Relaxed structures from a DFT study of O3 adsorbed on Ir(211) precovered with 1.6 (Cp) per nm²

They can include metastable forms and reference structures, such as a clean host or a free molecule. Learned potentials proposed many of the starting structures, and made any amorphous part.

A slab (C15H15Ir120O3), relaxed in rev-vdW-DF2 with the first 60 atoms held:
153
Lattice="13.643 0 0 -2.7286 13.3674 0 0 0 27.5" pbc="T T F"
Ir 6.822 0 6
Ir -0.273 1.337 6
Ir 6.276 2.674 6
Ir -0.819 4.01 6
Ir 5.73 5.347 6
Ir -1.364 6.684 6
Ir 5.184 8.02 6
Ir -1.91 9.357 6
Ir 4.639 10.694 6
Ir -2.456 12.031 6
Ir 2.183 0.446 6.788
Ir 8.732 1.782 6.788
Ir 1.637 3.119 6.788
Ir 8.186 4.456 6.788
Ir 1.091 5.792 6.788
Ir 7.64 7.129 6.788
Ir 0.546 8.466 6.788
Ir 7.094 9.803 6.788
Ir 0 11.139 6.788
Ir 6.549 12.476 6.788
Ir 11.187 0.891 7.575
Ir 4.093 2.228 7.575
Ir 10.642 3.565 7.575
Ir 3.547 4.901 7.575
Ir 10.096 6.238 7.575
Ir 3.002 7.575 7.575
Ir 9.55 8.912 7.575
Ir 2.456 10.248 7.575
Ir 9.004 11.585 7.575
Ir 1.91 12.922 7.575
Ir 0 0 8.363
Ir 6.549 1.337 8.363
Ir -0.546 2.674 8.363
Ir 6.003 4.01 8.363
Ir -1.091 5.347 8.363
Ir 5.457 6.684 8.363
Ir -1.637 8.02 8.363
Ir 4.912 9.357 8.363
Ir -2.183 10.694 8.363
Ir 4.366 12.031 8.363
Ir 9.004 0.446 9.151
Ir 1.91 1.782 9.151
Ir 8.459 3.119 9.151
Ir 1.364 4.456 9.151
Ir 7.913 5.792 9.151
Ir 0.819 7.129 9.151
Ir 7.367 8.466 9.151
Ir 0.273 9.803 9.151
Ir 6.822 11.139 9.151
Ir -0.273 12.476 9.151
Ir 4.366 0.891 9.938
Ir 10.914 2.228 9.938
Ir 3.82 3.565 9.938
Ir 10.369 4.901 9.938
Ir 3.274 6.238 9.938
Ir 9.823 7.575 9.938
Ir 2.729 8.912 9.938
Ir 9.277 10.248 9.938
Ir 2.183 11.585 9.938
Ir 8.732 12.922 9.938
Ir 13.346 1.332 10.719
Ir 6.248 2.667 10.71
Ir 12.798 4.005 10.722
Ir 5.696 5.34 10.713
Ir 12.248 6.688 10.726
Ir 5.153 8.027 10.72
Ir 11.712 9.354 10.725
Ir 4.618 10.691 10.722
Ir 11.161 12.023 10.731
Ir 4.072 13.358 10.719
Ir 2.16 0.433 11.449
Ir 8.707 1.768 11.46
Ir 1.615 3.119 11.452
Ir 8.16 4.448 11.453
Ir 1.065 5.794 11.463
Ir 7.601 7.127 11.466
Ir 0.519 8.469 11.479
Ir 7.071 9.811 11.474
Ir -0.019 11.123 11.472
Ir 6.534 12.465 11.479
Ir 11.195 0.896 12.32
Ir 4.092 2.24 12.266
Ir 10.647 3.562 12.273
Ir 3.554 4.92 12.304
Ir 10.103 6.209 12.292
Ir 3.011 7.573 12.311
Ir 9.554 8.93 12.28
Ir 2.456 10.249 12.275
Ir 9.002 11.597 12.286
Ir 1.925 12.905 12.275
Ir 0 0.011 13.134
Ir 6.546 1.334 13.133
Ir -0.532 2.678 13.113
Ir 6.005 4.011 13.11
Ir -1.087 5.349 13.103
Ir 5.444 6.682 13.103
Ir -1.639 8.027 13.144
Ir 4.916 9.362 13.125
Ir -2.184 10.7 13.129
Ir 4.37 12.026 13.12
Ir 8.963 0.469 13.765
Ir 1.875 1.78 13.775
Ir 8.4 3.121 13.752
Ir 1.371 4.449 13.787
Ir 7.889 5.788 13.774
Ir 0.8 7.096 13.763
Ir 7.341 8.429 13.76
Ir -0.32 12.51 13.753
Ir 0.196 9.803 13.903
Ir 6.76 11.116 13.903
Ir 4.271 0.873 14.482
Ir 9.719 7.559 14.491
Ir 2.639 8.923 14.532
Ir 10.855 2.259 14.559
Ir 3.783 3.496 14.566
Ir 10.306 4.933 14.632
Ir 3.202 6.23 14.637
Ir 9.202 10.19 14.562
Ir 2.083 11.61 14.553
Ir 8.634 12.915 14.559
C 0.406 9.852 16.09
C 6.947 11.132 16.082
H -0.828 4.996 16.23
O 4.546 3.415 16.331
C 11.856 4.486 16.301
O 3.578 6.356 16.335
C 11.718 3.012 16.374
C 1.507 8.874 16.367
C 8.056 10.168 16.386
C 1.025 11.188 16.384
C 7.544 12.475 16.367
H -0.594 9.642 16.488
H 5.947 10.912 16.477
C 10.307 2.745 16.587
C 9.631 4.071 16.635
C 2.731 9.581 16.641
H 12.547 2.382 16.7
C 10.63 5.101 16.735
H 1.313 7.855 16.704
H 7.852 9.158 16.744
C 9.267 10.897 16.663
C 2.43 11.023 16.657
H 0.43 12.034 16.731
C 8.949 12.336 16.658
H 6.92 13.303 16.703
O 5.479 4.196 16.765
H 8.58 4.199 16.891
H 9.907 1.899 17.148
H 10.507 6.106 17.135
H 3.602 9.14 17.128
H 10.139 10.491 17.178
H 3.057 11.756 17.165
H 9.56 13.071 17.184

A slab (C15H15Ir120O3), relaxed in rev-vdW-DF2 with the first 60 atoms held:
153
Lattice="13.643 0 0 -2.7286 13.3674 0 0 0 27.5" pbc="T T F"
Ir 6.822 0 6
Ir -0.273 1.337 6
Ir 6.276 2.674 6
Ir -0.819 4.01 6
Ir 5.73 5.347 6
Ir -1.364 6.684 6
Ir 5.184 8.02 6
Ir -1.91 9.357 6
Ir 4.639 10.694 6
Ir -2.456 12.031 6
Ir 2.183 0.446 6.788
Ir 8.732 1.782 6.788
Ir 1.637 3.119 6.788
Ir 8.186 4.456 6.788
Ir 1.091 5.792 6.788
Ir 7.64 7.129 6.788
Ir 0.546 8.466 6.788
Ir 7.094 9.803 6.788
Ir 0 11.139 6.788
Ir 6.549 12.476 6.788
Ir 11.187 0.891 7.575
Ir 4.093 2.228 7.575
Ir 10.642 3.565 7.575
Ir 3.547 4.901 7.575
Ir 10.096 6.238 7.575
Ir 3.002 7.575 7.575
Ir 9.55 8.912 7.575
Ir 2.456 10.248 7.575
Ir 9.004 11.585 7.575
Ir 1.91 12.922 7.575
Ir 0 0 8.363
Ir 6.549 1.337 8.363
Ir -0.546 2.674 8.363
Ir 6.003 4.01 8.363
Ir -1.091 5.347 8.363
Ir 5.457 6.684 8.363
Ir -1.637 8.02 8.363
Ir 4.912 9.357 8.363
Ir -2.183 10.694 8.363
Ir 4.366 12.031 8.363
Ir 9.004 0.446 9.151
Ir 1.91 1.782 9.151
Ir 8.459 3.119 9.151
Ir 1.364 4.456 9.151
Ir 7.913 5.792 9.151
Ir 0.819 7.129 9.151
Ir 7.367 8.466 9.151
Ir 0.273 9.803 9.151
Ir 6.822 11.139 9.151
Ir -0.273 12.476 9.151
Ir 4.366 0.891 9.938
Ir 10.914 2.228 9.938
Ir 3.82 3.565 9.938
Ir 10.369 4.901 9.938
Ir 3.274 6.238 9.938
Ir 9.823 7.575 9.938
Ir 2.729 8.912 9.938
Ir 9.277 10.248 9.938
Ir 2.183 11.585 9.938
Ir 8.732 12.922 9.938
Ir 13.351 1.331 10.731
Ir 6.247 2.664 10.714
Ir 12.804 4.007 10.741
Ir 5.71 5.35 10.718
Ir 12.256 6.675 10.729
Ir 5.161 8.019 10.718
Ir 11.706 9.357 10.724
Ir 4.617 10.686 10.72
Ir 11.169 12.024 10.717
Ir 4.066 13.364 10.719
Ir 8.711 1.775 11.447
Ir 0.519 8.461 11.444
Ir 2.155 0.438 11.468
Ir 1.606 3.117 11.471
Ir 8.144 4.456 11.466
Ir 1.06 5.774 11.468
Ir 7.609 7.134 11.487
Ir 7.069 9.786 11.478
Ir -0.028 11.148 11.465
Ir 6.527 12.467 11.453
Ir 10.653 3.575 12.247
Ir 11.21 0.89 12.264
Ir 4.098 2.236 12.302
Ir 3.545 4.894 12.326
Ir 10.107 6.259 12.294
Ir 3.002 7.556 12.262
Ir 9.551 8.913 12.285
Ir 2.457 10.269 12.269
Ir 9.021 11.564 12.281
Ir 1.904 12.917 12.263
Ir 6.554 1.328 13.121
Ir 5.979 4 13.106
Ir 5.441 6.687 13.112
Ir -1.634 8.024 13.121
Ir 4.911 9.359 13.134
Ir -2.182 10.69 13.135
Ir 4.357 12.034 13.117
Ir 10.914 13.352 13.129
Ir 13.099 2.65 13.331
Ir -1.091 5.376 13.329
Ir 0.242 9.775 13.749
Ir 8.954 0.434 13.784
Ir 1.925 1.775 13.752
Ir 8.398 3.092 13.774
Ir 1.357 4.452 13.81
Ir 7.868 5.757 13.768
Ir 0.816 7.178 13.764
Ir 6.772 11.169 13.758
Ir 7.301 8.454 13.902
Ir -0.338 12.446 13.911
Ir 4.311 0.842 14.524
Ir 10.757 2.199 14.517
Ir 10.217 4.817 14.51
Ir 2.656 8.916 14.48
Ir 2.111 11.527 14.549
Ir 8.612 12.92 14.495
Ir 3.808 3.537 14.631
Ir 3.237 6.324 14.607
Ir 9.731 7.538 14.552
Ir 9.172 10.271 14.559
C -0.356 2.903 15.547
C -0.838 5.217 15.542
C 0.312 4.25 15.615
H 0.198 2.033 15.919
H -0.67 6.234 15.917
C 11.891 3.05 16.071
C 11.584 4.523 16.068
C 7.489 8.49 16.087
C -0.109 12.498 16.098
C 3.253 0.462 16.369
O 4.092 3.588 16.351
H 1.033 4.416 16.44
C 8.586 7.508 16.377
C 8.108 9.824 16.384
C 0.985 11.512 16.39
O 3.292 6.483 16.521
H 6.487 8.28 16.48
H -1.109 12.302 16.503
C 4.657 0.291 16.635
H 2.682 1.328 16.707
H 8.368 6.499 16.728
C 9.812 8.216 16.651
C 9.512 9.659 16.659
H 0.77 10.503 16.741
H 7.511 10.666 16.737
C 2.214 12.214 16.652
H 11.626 2.479 16.973
H 11.115 4.942 16.973
H 5.294 1.037 17.11
H 3.087 11.79 17.149
H 10.677 7.798 17.166
H 10.138 10.386 17.176
O 2.774 5.673 17.386

A slab (C15H15Ir120O3), relaxed in rev-vdW-DF2 with the first 60 atoms held:
153
Lattice="13.643 0 0 -2.7286 13.3674 0 0 0 27.5" pbc="T T F"
Ir 6.822 0 6
Ir -0.273 1.337 6
Ir 6.276 2.674 6
Ir -0.819 4.01 6
Ir 5.73 5.347 6
Ir -1.364 6.684 6
Ir 5.184 8.02 6
Ir -1.91 9.357 6
Ir 4.639 10.694 6
Ir -2.456 12.031 6
Ir 2.183 0.446 6.788
Ir 8.732 1.782 6.788
Ir 1.637 3.119 6.788
Ir 8.186 4.456 6.788
Ir 1.091 5.792 6.788
Ir 7.64 7.129 6.788
Ir 0.546 8.466 6.788
Ir 7.094 9.803 6.788
Ir 0 11.139 6.788
Ir 6.549 12.476 6.788
Ir 11.187 0.891 7.575
Ir 4.093 2.228 7.575
Ir 10.642 3.565 7.575
Ir 3.547 4.901 7.575
Ir 10.096 6.238 7.575
Ir 3.002 7.575 7.575
Ir 9.55 8.912 7.575
Ir 2.456 10.248 7.575
Ir 9.004 11.585 7.575
Ir 1.91 12.922 7.575
Ir 0 0 8.363
Ir 6.549 1.337 8.363
Ir -0.546 2.674 8.363
Ir 6.003 4.01 8.363
Ir -1.091 5.347 8.363
Ir 5.457 6.684 8.363
Ir -1.637 8.02 8.363
Ir 4.912 9.357 8.363
Ir -2.183 10.694 8.363
Ir 4.366 12.031 8.363
Ir 9.004 0.446 9.151
Ir 1.91 1.782 9.151
Ir 8.459 3.119 9.151
Ir 1.364 4.456 9.151
Ir 7.913 5.792 9.151
Ir 0.819 7.129 9.151
Ir 7.367 8.466 9.151
Ir 0.273 9.803 9.151
Ir 6.822 11.139 9.151
Ir -0.273 12.476 9.151
Ir 4.366 0.891 9.938
Ir 10.914 2.228 9.938
Ir 3.82 3.565 9.938
Ir 10.369 4.901 9.938
Ir 3.274 6.238 9.938
Ir 9.823 7.575 9.938
Ir 2.729 8.912 9.938
Ir 9.277 10.248 9.938
Ir 2.183 11.585 9.938
Ir 8.732 12.922 9.938
Ir 13.345 1.331 10.72
Ir 6.243 2.663 10.71
Ir 12.793 4.008 10.725
Ir 5.694 5.341 10.716
Ir 12.25 6.67 10.721
Ir 5.156 8.016 10.713
Ir 11.704 9.351 10.719
Ir 4.613 10.686 10.711
Ir 11.16 12.025 10.716
Ir 4.067 13.364 10.713
Ir -0.025 11.136 11.449
Ir 2.164 0.445 11.456
Ir 8.71 1.775 11.453
Ir 1.61 3.113 11.464
Ir 8.148 4.447 11.468
Ir 1.065 5.782 11.46
Ir 7.611 7.124 11.457
Ir 0.514 8.461 11.457
Ir 7.069 9.8 11.46
Ir 6.529 12.47 11.464
Ir 11.199 0.885 12.277
Ir 4.097 2.237 12.317
Ir 10.649 3.536 12.3
Ir 3.56 4.885 12.316
Ir 10.091 6.261 12.298
Ir 3.008 7.565 12.271
Ir 9.551 8.916 12.276
Ir 2.452 10.278 12.287
Ir 9.006 11.582 12.325
Ir 1.911 12.921 12.271
Ir 0.015 -0.001 13.112
Ir 6.56 1.345 13.105
Ir -0.534 2.673 13.103
Ir 5.995 4.006 13.1
Ir 5.459 6.682 13.112
Ir -1.635 8.009 13.099
Ir 4.914 9.364 13.137
Ir -2.18 10.684 13.117
Ir 4.377 12.029 13.094
Ir -1.081 5.342 13.153
Ir -0.329 12.448 13.748
Ir 8.959 0.445 13.755
Ir 1.896 1.778 13.78
Ir 8.438 3.116 13.777
Ir 1.363 4.46 13.795
Ir 7.892 5.78 13.776
Ir 0.785 7.121 13.779
Ir 7.311 8.45 13.754
Ir 0.251 9.792 13.769
Ir 6.796 11.134 13.786
Ir 4.326 0.817 14.537
Ir 10.261 4.876 14.494
Ir 2.625 8.888 14.483
Ir 10.853 2.25 14.642
Ir 3.741 3.519 14.643
Ir 3.209 6.286 14.57
Ir 9.767 7.528 14.634
Ir 9.219 10.209 14.561
Ir 2.137 11.534 14.635
Ir 8.676 12.935 14.561
H -0.257 2.276 16.228
H 4.489 12.522 16.201
C 12.425 1.771 16.305
O 4.193 3.552 16.327
O 3.869 6.641 16.341
H -1.601 8.462 16.288
C 10.959 8.556 16.339
C 3.408 12.604 16.296
C 12.273 0.301 16.377
C 5.408 0.522 16.362
C 10.249 9.856 16.404
C 10.86 0.042 16.592
C 4.012 0.19 16.581
C 10.199 1.375 16.643
C 8.743 8.058 16.616
C 8.84 9.543 16.575
C 1.213 12.073 16.648
H 5.884 1.458 16.663
C 11.206 2.399 16.74
C 10.064 7.505 16.746
C 2.546 11.539 16.732
H 10.368 13.033 16.707
O 5.036 6.3 16.779
H 7.821 7.524 16.848
H 10.75 10.756 16.763
H 9.155 1.519 16.919
H 0.316 11.525 16.931
H 3.293 0.833 17.091
H 11.097 3.401 17.148
H 8.112 10.167 17.096
H 2.851 10.573 17.131
H 7.725 12.555 17.137
H 10.337 6.534 17.154

A slab (C15H15Ir120O3), relaxed in rev-vdW-DF2 with the first 60 atoms held:
153
Lattice="13.643 0 0 -2.7286 13.3674 0 0 0 27.5" pbc="T T F"
Ir 6.822 0 6
Ir -0.273 1.337 6
Ir 6.276 2.674 6
Ir -0.819 4.01 6
Ir 5.73 5.347 6
Ir -1.364 6.684 6
Ir 5.184 8.02 6
Ir -1.91 9.357 6
Ir 4.639 10.694 6
Ir -2.456 12.031 6
Ir 2.183 0.446 6.788
Ir 8.732 1.782 6.788
Ir 1.637 3.119 6.788
Ir 8.186 4.456 6.788
Ir 1.091 5.792 6.788
Ir 7.64 7.129 6.788
Ir 0.546 8.466 6.788
Ir 7.094 9.803 6.788
Ir 0 11.139 6.788
Ir 6.549 12.476 6.788
Ir 11.187 0.891 7.575
Ir 4.093 2.228 7.575
Ir 10.642 3.565 7.575
Ir 3.547 4.901 7.575
Ir 10.096 6.238 7.575
Ir 3.002 7.575 7.575
Ir 9.55 8.912 7.575
Ir 2.456 10.248 7.575
Ir 9.004 11.585 7.575
Ir 1.91 12.922 7.575
Ir 0 0 8.363
Ir 6.549 1.337 8.363
Ir -0.546 2.674 8.363
Ir 6.003 4.01 8.363
Ir -1.091 5.347 8.363
Ir 5.457 6.684 8.363
Ir -1.637 8.02 8.363
Ir 4.912 9.357 8.363
Ir -2.183 10.694 8.363
Ir 4.366 12.031 8.363
Ir 9.004 0.446 9.151
Ir 1.91 1.782 9.151
Ir 8.459 3.119 9.151
Ir 1.364 4.456 9.151
Ir 7.913 5.792 9.151
Ir 0.819 7.129 9.151
Ir 7.367 8.466 9.151
Ir 0.273 9.803 9.151
Ir 6.822 11.139 9.151
Ir -0.273 12.476 9.151
Ir 4.366 0.891 9.938
Ir 10.914 2.228 9.938
Ir 3.82 3.565 9.938
Ir 10.369 4.901 9.938
Ir 3.274 6.238 9.938
Ir 9.823 7.575 9.938
Ir 2.729 8.912 9.938
Ir 9.277 10.248 9.938
Ir 2.183 11.585 9.938
Ir 8.732 12.922 9.938
Ir 6.798 0.001 10.721
Ir 13.342 1.341 10.725
Ir 6.257 2.671 10.723
Ir 12.801 4.006 10.731
Ir 5.705 5.337 10.729
Ir 12.254 6.673 10.726
Ir 5.159 8.016 10.719
Ir 11.703 9.348 10.716
Ir 4.614 10.69 10.718
Ir 11.159 12.027 10.716
Ir 2.151 0.45 11.454
Ir 8.707 1.786 11.48
Ir 1.612 3.125 11.477
Ir 8.168 4.44 11.474
Ir 1.07 5.774 11.477
Ir 7.619 7.119 11.452
Ir 0.51 8.448 11.455
Ir 7.065 9.799 11.45
Ir -0.035 11.133 11.453
Ir 6.523 12.479 11.459
Ir 2.46 10.237 12.249
Ir 11.195 0.891 12.32
Ir 4.098 2.251 12.284
Ir 10.644 3.556 12.288
Ir 3.548 4.903 12.289
Ir 10.108 6.224 12.285
Ir 3.011 7.553 12.279
Ir 9.54 8.937 12.291
Ir 9.004 11.59 12.275
Ir 1.915 12.931 12.251
Ir 0.001 0 13.107
Ir 6.539 1.341 13.139
Ir -0.542 2.677 13.137
Ir 6.005 4.015 13.131
Ir -1.086 5.342 13.13
Ir 5.452 6.682 13.125
Ir 11.996 8.022 13.141
Ir 4.902 9.343 13.145
Ir -2.179 10.691 13.097
Ir 4.355 12.024 13.143
Ir 8.97 0.408 13.764
Ir 1.893 1.737 13.765
Ir 7.869 5.819 13.757
Ir 0.778 7.163 13.765
Ir 7.338 8.46 13.771
Ir 0.246 9.805 13.777
Ir 6.763 11.115 13.75
Ir -0.29 12.464 13.776
Ir 8.394 3.115 13.899
Ir 1.309 4.441 13.909
Ir 4.28 0.825 14.498
Ir 9.72 7.551 14.492
Ir 2.622 8.936 14.494
Ir 2.084 11.563 14.492
Ir 10.817 2.197 14.557
Ir 3.75 3.507 14.56
Ir 10.271 4.923 14.563
Ir 3.179 6.261 14.558
Ir 9.232 10.196 14.63
Ir 8.681 12.869 14.559
C 8.564 3.175 16.083
C 1.518 4.478 16.095
H -2.055 11.193 16.208
C 10.506 11.262 16.295
C 9.64 2.174 16.372
C 2.616 3.502 16.392
C 9.207 4.495 16.39
C 2.125 5.816 16.389
C 9.771 12.543 16.381
H 7.555 2.981 16.467
H 0.517 4.255 16.488
C 8.313 10.712 16.637
C 8.378 12.199 16.591
H 12.988 0.092 16.72
H 9.391 1.166 16.699
C 10.876 2.851 16.665
C 3.836 4.218 16.658
C 10.604 4.297 16.671
H 8.625 5.347 16.743
C 3.531 5.66 16.657
H 1.522 6.651 16.747
C 9.651 10.189 16.724
H 2.393 2.499 16.758
H 7.417 10.16 16.915
H 9.964 9.225 17.122
H 7.664 12.805 17.15
H 11.754 2.425 17.156
H 4.707 3.803 17.166
H 11.259 5.003 17.182
H 4.158 6.394 17.163
O 0.217 1.861 17.859
O -0.303 3.87 18.672
O 0.298 2.723 18.858
